tetragonal BaIn6Si2 in P4/mmm by HSE06 -> incompressibility 43 GPa
CaZnGe in P63/mmc by r2SCAN -> density of states within about 0.2 eV of the Fermi energy 0.189 states/eV per atom, shear modulus (VRH average) 45.55 GPa, VRH-averaged elastic modulus E 107.7 GPa, elastic constant C11 157.6 GPa, elastic constant C12 31.45 GPa, elastic constant C13 25.98 GPa
rhombohedral Sn2PSe2 in R-3m by rev-vdW-DF2 -> density of states within about 0.2 eV of the Fermi energy 0.266 states/eV per atom
tetragonal Fe4IrGa5 in P4/mmm, on the lattice of Fe4IrAl5 by MS-B86bl -> net spin moment 0.2 μ_B/atom
B2 PdAl in Pm-3m, -0.8% biaxial strain in the (001) plane by PBEsol -> density of states within about 0.2 eV of the Fermi energy 0.315 states/eV per atom, mean Fermi velocity ⟨v_F⟩ 10.45 10⁵ m/s
tetragonal CaZrNb2O8 in I-4m2 by r2SCAN -> average volume per atom 14 A^3/atom
orthorhombic HfZrTa6Ge4 in Amm2 by MS-B86bl -> density of states within about 0.4 eV of the Fermi energy 0.402 states/eV per atom
NiVGe in I4/mmm by SevenNet-l3i5 (machine-learned potential) (remark: without LO-TO splitting) -> highest optical phonon frequency at Γ 271 1/cm
FeCo9Pt2 in P3m1, +3% biaxial strain in the (11-20) plane, other dimensions held by r2SCAN -> net spin moment 1.7 μ_B/atom
monoclinic Ag2InSeS2 in Cc, +1% biaxial strain in the (001) plane by r2SCAN -> strain energy per atom 1.075 meV per atom, mean in-plane stress (negative in compression) 0.784 GPa
tetragonal VNi in P4/mmm, -0.5% uniaxial strain along [001] by r2SCAN -> a-axis length 2.506 Å, c lattice constant 3.691 Å, ρ_calc 7.856 g cm⁻³, average nearest-neighbor distance ⟨d_NN⟩ 2.506 Å, smallest first-neighbour distance of nickel 2.506 Å, largest Ni–ligand distance in the first coordination shell 2.558 Å
SnF4 in C2/c, at 1 GPa by HISS -> computed minimum direct energy gap 6.717 eV